Calculated properties

Q: What does HSE06 hybrid DFT give for the W adatom at the S surface of suspended single-layer Janus 2H-WSSe (remark: the same atoms are lower as another defect; not checked against measurements)?
A: The binding energy of the free neutral atom to the sheet (positive if bound) is 1.44 eV.

Q: What does r²SCAN+rVV10 give for potassium ad-atom on a single freestanding sheet of 2H-phase MoS2 (remark: depends on the cell's size; not checked against measurements)?
A: The binding energy of the free neutral atom to the sheet (positive if bound) is 2.06 eV.

Q: What does rev-vdW-DF2 give for substrate-free 1L 2H-MoTe2 containing an intralayer Cu interstitial (remark: not checked against measurements)?
A: The binding energy of the free neutral atom to the sheet (positive if bound) is 1.62 eV.

Task: estimate the HSE06 hybrid DFT result for an adatom of Se on the S face on free-standing monolayer MoSSe (Janus 2H) (remark: not checked against measurements).
Answer: binding energy of the free neutral atom to the sheet (positive if bound) 1.14 eV

Task: estimate the rev-vdW-DF2 result for 1T-SnS2 (monolayer, free-standing), defect: Y adatom (remark: depends on the cell's size; not checked against measurements).
Answer: binding energy of the free neutral atom to the sheet (positive if bound) 6.27 eV

Task: estimate the r²SCAN+rVV10 result for nickel ad-atom on a single freestanding sheet of 2H-phase WS2 (remark: not checked against measurements).
Answer: binding energy of the free neutral atom to the sheet (positive if bound) 2.99 eV

Task: estimate the rev-vdW-DF2 result for an adatom of C on free-standing monolayer h-BN (remark: not checked against measurements).
Answer: binding energy of the free neutral atom to the sheet (positive if bound) 1.17 eV

Task: estimate the HSE06 hybrid DFT result for H adatom on free-standing monolayer GaS (remark: the same atoms are lower as another defect; not checked against measurements).
Answer: binding energy of the free neutral atom to the sheet (positive if bound) 0.35 eV

Q: What does HSE06 hybrid DFT give for an interstitial of C within the atomic layer of free-standing single-layer InSe (remark: the same atoms are lower as another defect; not checked against measurements)?
A: The binding energy of the free neutral atom to the sheet (positive if bound) is 2.91 eV.

Task: estimate the rev-vdW-DF2 result for S adatom on free-standing monolayer TiS3 (remark: depends on the cell's size; not checked against measurements).
Answer: binding energy of the free neutral atom to the sheet (positive if bound) 2.10 eV

Task: estimate the HSE06 hybrid DFT result for Pt_i (intralayer) in free-standing monolayer 1T-PtS2 (remark: the same atoms are lower as another defect; not checked against measurements).
Answer: binding energy of the free neutral atom to the sheet (positive if bound) 2.05 eV

Q: What does r²SCAN+rVV10 give for an interstitial of N within the atomic layer of free-standing single-layer MoSi2N4 (remark: the same atoms are lower as another defect; not checked against measurements)?
A: The binding energy of the free neutral atom to the sheet (positive if bound) is -1.08 eV.

Q: What does r²SCAN+rVV10 give for substrate-free 1L 2H-WSe2 containing an intralayer Li interstitial (remark: the same atoms are lower as another defect; not checked against measurements)?
A: The binding energy of the free neutral atom to the sheet (positive if bound) is -1.72 eV.

Q: What does r²SCAN+rVV10 give for an adatom of Se on free-standing monolayer GeSe (puckered) (remark: not checked against measurements)?
A: The binding energy of the free neutral atom to the sheet (positive if bound) is 2.48 eV.

Q: What does r²SCAN+rVV10 give for 1T-HfS2 (monolayer, free-standing), defect: Ti adatom (remark: not checked against measurements)?
A: The binding energy of the free neutral atom to the sheet (positive if bound) is 4.19 eV.

Task: estimate the rev-vdW-DF2 result for O_ads on free-standing monolayer puckered GeS (remark: the same atoms are lower as another defect; depends on the cell's size; not checked against measurements).
Answer: binding energy of the free neutral atom to the sheet (positive if bound) 4.38 eV

Task: estimate the r²SCAN+rVV10 result for F adatom on free-standing monolayer GaSe (remark: the same atoms are lower as another defect; not checked against measurements).
Answer: binding energy of the free neutral atom to the sheet (positive if bound) 2.37 eV

Task: estimate the HSE06 hybrid DFT result for a single O atom adsorbed on a free-standing buckled antimonene monolayer (remark: depends on the cell's size; not checked against measurements).
Answer: binding energy of the free neutral atom to the sheet (positive if bound) 3.91 eV

Q: What does r²SCAN+rVV10 give for fluorine ad-atom on a single freestanding sheet of 2H-phase MoSe2 (remark: not checked against measurements)?
A: The binding energy of the free neutral atom to the sheet (positive if bound) is 1.58 eV.

Task: estimate the HSE06 hybrid DFT result for S_ads on free-standing monolayer puckered SnS (remark: not checked against measurements).
Answer: binding energy of the free neutral atom to the sheet (positive if bound) 2.55 eV

Task: estimate the HSE06 hybrid DFT result for 1T-SnSe2 (monolayer, free-standing), defect: Se adatom (remark: not checked against measurements).
Answer: binding energy of the free neutral atom to the sheet (positive if bound) 1.54 eV

Q: What does rev-vdW-DF2 give for 1T-PtSe2 (monolayer, free-standing), defect: Cl adatom (remark: not checked against measurements)?
A: The binding energy of the free neutral atom to the sheet (positive if bound) is 1.48 eV.

Task: estimate the rev-vdW-DF2 result for an adatom of Au on free-standing monolayer 1T-HfSe2 (remark: not checked against measurements).
Answer: binding energy of the free neutral atom to the sheet (positive if bound) 1.49 eV

Task: estimate the rev-vdW-DF2 result for Ni adsorbed on a freestanding phosphorene monolayer (remark: not checked against measurements).
Answer: binding energy of the free neutral atom to the sheet (positive if bound) 4.13 eV